Formula	System	Method	Remark	Result
amorphous Ga-Zn mixed oxide with a molar Ga-to-Zn ratio of 5:1	O atom (neighbours Ga at 1.80 Å (which has 4 O), Ga at 1.81 Å (4 O); 3.35 Å from the defect) at an O vacancy (charge 0; the missing O was bonded to 3 Ga; nearest metals Ga at 1.5 Å, Ga at 1.7 Å, Ga at 2.4 Å, Ga at 3.1 Å and Ga at 3.4 Å), 1 eV broadening applied, energy calibrant: measured ZnO peak	LAK with a full core hole on r²SCAN geometries	not checked against measurements; a learned potential made the glass	O K-edge absorption cross section at the 1st of 3 peaks 1.04 Mb; σ_peak (O K-edge, 2nd of 3 peaks) 0.77 Mb; O K-edge XANES peak cross-section (peak 3 of 3) 0.33 Mb
a-InGaZnO (In:Ga:Zn = 10:1:1)	O atom (neighbours In at 2.05 Å (which has 4 O), Zn at 2.08 Å (5 O), In at 2.20 Å (6 O), In at 2.26 Å (6 O); 1.77 Å from the defect) at an O vacancy (charge +2; the missing O was bonded to 4 In; nearest metals In at 2.0 Å, In at 2.2 Å, In at 2.3 Å, In at 2.3 Å and Ga at 3.4 Å), 1 eV broadening applied, energy calibrant: measured ZnO peak	LAK with a full core hole on r²SCAN geometries	not checked against measurements; a learned potential made the glass	O K-edge absorption cross section at the 1st of 3 peaks 0.88 Mb; σ_peak (O K-edge, 2nd of 3 peaks) 0.85 Mb; O K-edge XANES peak cross-section (peak 3 of 3) 0.36 Mb
a-InGaZnO4 at a low density of 4.75 g/cm³	O atom (neighbours Zn at 1.91 Å (which has 3 O), In at 2.10 Å (5 O), In at 2.10 Å (4 O); 2.87 Å from the defect) at an O vacancy (charge 0; the missing O was bonded to 2 In, 1 Ga and 1 Zn; nearest metals Zn at 1.8 Å, Ga at 1.9 Å, In at 2.6 Å, In at 2.6 Å and Ga at 3.3 Å), 1 eV broadening applied, energy calibrant: measured ZnO peak	LAK with a full core hole on r²SCAN geometries	not checked against measurements; a learned potential made the glass	O K-edge absorption cross section at the 1st of 3 peaks 1.53 Mb; σ_peak (O K-edge, 2nd of 3 peaks) 0.43 Mb; O K-edge XANES peak cross-section (peak 3 of 3) 0.57 Mb
a-InGaZnO (In:Ga:Zn = 2:3:1)	O atom (of a hydroxyl; neighbours Zn at 1.97 Å (which has 4 O), In at 2.14 Å (5 O), In at 2.55 Å (6 O); H at 0.974 Å; 0.97 Å from the defect) at interstitial H (charge +1; as a hydroxyl; nearest metals Zn at 2.3 Å, Ga at 2.6 Å, In at 2.6 Å, In at 2.7 Å and Ga at 2.9 Å), 1 eV broadening applied, energy calibrant: measured ZnO peak	LAK with a full core hole on r²SCAN geometries	not checked against measurements; a learned potential made the glass	O K-edge absorption cross section at the 1st of 4 peaks 1.09 Mb; σ_peak (O K-edge, 2nd of 4 peaks) 1.15 Mb; O K-edge XANES peak cross-section (peak 3 of 4) 0.50 Mb; oxygen K-edge X-ray absorption cross section at peak 4 of 4 0.48 Mb
a-InGaZnO (In:Ga:Zn = 5:1:3)	O atom (neighbours Zn at 1.90 Å (which has 4 O), Zn at 1.94 Å (4 O), Zn at 1.95 Å (4 O), In at 2.64 Å (6 O)), non-defective cell, melt-quench realization 6, spectrum broadened by 1 eV, photon energies calibrated using the experimental ZnO peak	r²SCAN with a full core hole	not checked against measurements; a learned potential made the glass	O K-edge absorption cross section at the 1st of 3 peaks 1.13 Mb; σ_peak (O K-edge, 2nd of 3 peaks) 0.87 Mb; O K-edge XANES peak cross-section (peak 3 of 3) 0.45 Mb
amorphous-phase Ga2O3	O atom (neighbours Ga at 1.80 Å (which has 4 O), Ga at 1.83 Å (4 O), Ga at 1.92 Å (5 O)), non-defective cell, melt-quench realization 5, spectrum broadened by 1 eV, photon energies calibrated using the experimental ZnO peak	r²SCAN with half a core hole	not checked against measurements; a learned potential made the glass	O K-edge absorption cross section at the 1st of 3 peaks 1.12 Mb; σ_peak (O K-edge, 2nd of 3 peaks) 1.14 Mb; O K-edge XANES peak cross-section (peak 3 of 3) 0.61 Mb
amorphous In-Ga oxide (In:Ga = 1:2)	O atom (neighbours Ga at 1.96 Å (which has 5 O), Ga at 2.02 Å (5 O), In at 2.14 Å (5 O), Ga at 2.24 Å (6 O)), defect-free, quenched sample 1, 1 eV broadening, energy scale calibrated to ZnO's measured peak	LAK with a full core hole on r²SCAN geometries	not checked against measurements; a learned potential made the glass	O K-edge absorption cross section at the 1st of 3 peaks 1.35 Mb; σ_peak (O K-edge, 2nd of 3 peaks) 0.66 Mb; O K-edge XANES peak cross-section (peak 3 of 3) 0.40 Mb
amorphous In-Zn mixed oxide with a molar In-to-Zn ratio of 1:2	O atom (neighbours Zn at 1.93 Å (which has 4 O), Zn at 1.93 Å (4 O), Zn at 1.94 Å (4 O), In at 2.22 Å (6 O)), non-defective cell, melt-quench realization 3, spectrum broadened by 1 eV, photon energies calibrated using the experimental ZnO peak	LAK with a full core hole on r²SCAN geometries	not checked against measurements; a learned potential made the glass	O K-edge absorption cross section at the 1st of 5 peaks 0.83 Mb; σ_peak (O K-edge, 2nd of 5 peaks) 0.85 Mb; O K-edge XANES peak cross-section (peak 3 of 5) 0.76 Mb; oxygen K-edge X-ray absorption cross section at peak 4 of 5 0.80 Mb; oxygen K-edge X-ray absorption cross section at peak 5 of 5 0.44 Mb
amorphous Ga-Zn mixed oxide with a molar Ga-to-Zn ratio of 1:1	O atom (neighbours Ga at 1.88 Å (which has 4 O), Zn at 2.01 Å (4 O), Zn at 2.04 Å (4 O), Zn at 2.07 Å (4 O); 3.14 Å from the defect) at an O vacancy (charge +2; the missing O was bonded to 2 Ga and 1 Zn; nearest metals Ga at 3.0 Å, Zn at 3.0 Å, Ga at 3.0 Å, Ga at 3.0 Å and Ga at 3.7 Å), 1 eV broadening applied, energy calibrant: measured ZnO peak	r²SCAN with half a core hole	not checked against measurements; a learned potential made the glass; includes a lasting rearrangement of the glass	O K-edge XAS cross section at the maximum of the sole peak 1.37 Mb
amorphous In-Zn mixed oxide with a molar In-to-Zn ratio of 5:1	O atom (neighbours In at 2.17 Å (which has 6 O), In at 2.19 Å (5 O), In at 2.25 Å (5 O), In at 2.41 Å (6 O); 1.79 Å from the defect) at an O vacancy (charge +2; the missing O was bonded to 4 In; nearest metals In at 2.1 Å, In at 2.2 Å, In at 2.3 Å, In at 2.3 Å and In at 3.4 Å), 1 eV broadening applied, energy calibrant: measured ZnO peak	r²SCAN with a full core hole	not checked against measurements; a learned potential made the glass; includes a lasting rearrangement of the glass	O K-edge absorption cross section at the 1st of 2 peaks 1.24 Mb; σ_peak (O K-edge, 2nd of 2 peaks) 0.71 Mb
a-InGaZnO (In:Ga:Zn = 1:1:4)	O atom (neighbours Ga at 1.85 Å (which has 4 O), Zn at 1.91 Å (4 O), In at 2.11 Å (5 O)), non-defective cell, melt-quench realization 5, spectrum broadened by 1 eV, photon energies calibrated using the experimental ZnO peak	r²SCAN with a full core hole	not checked against measurements; a learned potential made the glass	O K-edge absorption cross section at the 1st of 4 peaks 0.90 Mb; σ_peak (O K-edge, 2nd of 4 peaks) 0.79 Mb; O K-edge XANES peak cross-section (peak 3 of 4) 0.63 Mb; oxygen K-edge X-ray absorption cross section at peak 4 of 4 0.41 Mb
amorphous In-Ga mixed oxide with a molar In-to-Ga ratio of 2:1	O atom (neighbours In at 2.06 Å (which has 5 O), In at 2.11 Å (5 O), In at 2.15 Å (5 O)), non-defective cell, melt-quench realization 6, spectrum broadened by 1 eV, photon energies calibrated using the experimental ZnO peak	r²SCAN with a full core hole	not checked against measurements; a learned potential made the glass	O K-edge absorption cross section at the 1st of 2 peaks 1.07 Mb; σ_peak (O K-edge, 2nd of 2 peaks) 0.61 Mb